ordered Hg0.8Mg0.2Se0.8Te0.2 (space group Imm2, no. 44); PET-OMat-S (machine-learned potential); volume: 31.3 Å3/atom